crystal & system & method & remark & result \\
\hline
thermal ALD of Ru on Ru(10-15) using Ru(tmm)(CO)$_{3}$ and O$_{2}$ & doses: 10 Pa for 2 s then 100 Pa for 10 s, with 5 s purges, tmm: trimethylenemethane & a mean-field microkinetic model on RPBE//rev-vdW-DF2 (worse than guessing on published processes) & this model missed its lab check; every site acts as a step edge in the model; the precursor already loosens a ligand as it lands; the model has no sink for the precursor's carbon, so any that stays limits growth; saturation is unsure, as dense layers rebuild the surface; etching; that may be false, as this functional puts deposition too far uphill; the outcome rests on a by-product's vapour pressure, which is very unsure; etching may be this functional's error & net areal density of Ru atoms added per cycle at 400 °C -22000 atoms/nm² \\
thermal ALD of RuSi on Ru/Si-terminated CsCl-type RuSi(110) from Ru(tmm)(CO)3, then SiH4, then H2 & doses: 10 Pa for 2 s then 100 Pa for 10 s then 100 Pa for 10 s, with 5 s purges, tmm: trimethylenemethane & a mean-field microkinetic model on r2SCAN+rVV10//rev-vdW-DF2 (worse than guessing on published processes) & this model missed its lab check; the model has no sink for the precursor's carbon, so any that stays limits growth; no growth of RuSi; that may be false, as this functional puts deposition too far uphill & net areal density of Ru atoms added per cycle at 300 °C 0.11 atoms/nm²; net areal density of Si atoms added per cycle at 300 °C 0.17 atoms/nm² \\